With GGA-PBE, we obtain for TaY2PO8 (Cm) a mean distance from the Y site to its first shell of neighbours of 2.374 Å.